Simulation summary

mBEEF run on Ta3Sn (P4/mmm), neutral Sn-on-Ta antisite (site 1 of 2), 32-atom cell, Sn-rich (remark: doubtful: it includes the strain energy of another functional's geometry) finished: formation energy E_f = 0.94 eV
DFT (PBEsol) run on Sc2AsS (R-3m), (11-20) slab, 7.5 Å slab finished: specific surface energy = 1.33 J/m^2
WC run on Ca2PdO4 (Fd-3m) finished: density of states N(E) averaged over approximately EF ± 0.4 eV = 1.025 states/eV per atom
optB88-vdW run on L12 NbRu3 finished: density of states N(E) averaged over approximately EF ± 0.4 eV = 1.107 states/eV per atom
BLYP run on ScHf3Pt2 (Pmc21) finished: density of states N(E) averaged over approximately EF ± 0.4 eV = 0.701 states/eV per atom
r²SCAN+rVV10 run on BiGaO3 (P2_1/c) finished: effective mass of electrons = 1.15 m_0
rVV10 run on TiMo2TaS8 (P-6m2) finished: density of states N(E) averaged over approximately EF ± 0.4 eV = 0.330 states/eV per atom
DFT (PBEsol) run on WMn2Si (P4/mmm), Ga dopant on a Si site, 1 of 8 replaced finished: ΔE_sub = 0.95 eV
r2SCAN meta-GGA run on CsAu2P (Cmcm), (010) surface, 14.4 Å film finished: conduction band minimum below the vacuum level = 2.01 eV
r²SCAN-L run on Zr2Cu3Ga (Fmmm) (remark: doubtful: it includes the strain energy of another functional's geometry) finished: formation energy = -0.27 eV/atom
HSE06 hybrid DFT run on LaScAl2 (Fm-3m), neutral Sc antisite on the La site, relative to the pure elements, supercell of 64 atoms (remark: doubtful: it includes the strain energy of another functional's geometry) finished: formation energy E_f = 0.15 eV
HSE06 hybrid DFT run on Ca3Ag2F8 (P2/m), (001) slab, 9.6 Å slab finished: valence band maximum below the vacuum level = 7.41 eV
DFT (PBEsol) run on Ag4CdHgBr8 (Amm2) finished: formation energy = -0.54 eV/atom
r²SCAN+SOC run on YbNi2B2C (I4/mmm), P dopant on a C site, 1 of 5 replaced finished: density of states N(E) averaged over approximately EF ± 0.4 eV = 1.569 states/eV per atom
HISS+SOC run on Cs5HBr4 (I4/mmm), (100) slab, 10.1 Å slab (remark: doubtful: it includes the strain energy of another functional's geometry) finished: specific surface energy = 0.16 J/m^2
DFT-LDA run on CsRbInBr5 (Pmmm) (remark: doubtful: it includes the strain energy of another functional's geometry) finished: formation energy = -1.57 eV/atom
r2SCAN meta-GGA run on T′-La2CuO4 (I4/mmm), vanadium dopant on a Cu site, 1 of 5 replaced finished: lattice constant a = 4.043 Å, lattice constant c = 12.49 Å, doped-site bond distance d_avg, averaged over the 4 nearest neighbours = 1.830 Å, ΔV/V (per-atom volumes) = 1.532 %
r2SCAN meta-GGA run on V3PdCu (I4mm) finished: lattice constant a = 3.018 Å, lattice constant c = 14.47 Å
mBEEF run on CrAl7 (Fm-3m), neutral Al-site vacancy (next to 10 Al and 2 Cr), cell size N_atoms = 32 (remark: doubtful) finished: net spin magnetic moment per cell = 14.76 Bohr magnetons
r²SCAN-L run on CrIr5 (P-62m), (10-10) slab, 16.2 Å slab finished: density of states N(E) averaged over approximately EF ± 0.2 eV = 1.131 states/eV per atom
mBEEF run on VS2N3Br2 (P-1), neutral Xe interstitial, 32-atom cell, from the pure elements (remark: doubtful: it includes the strain energy of another functional's geometry) finished: formation energy E_f = 2.15 eV
HISS run on BaPdIn (P-62m), (10-10) slab, 13.4 Å slab (remark: doubtful) finished: density of states N(E) averaged over approximately EF ± 0.2 eV = 0.441 states/eV per atom
DFT (PBEsol) run on Ti2VMo2 (R-3m), (0001) slab, 18.0 Å slab finished: density of states N(E) averaged over approximately EF ± 0.2 eV = 1.230 states/eV per atom
MS-B86bl run on FeB4 (Pnnm), Cu dopant on a Fe site, 1 of 8 replaced finished: density of states N(E) averaged over approximately EF ± 0.4 eV = 0.305 states/eV per atom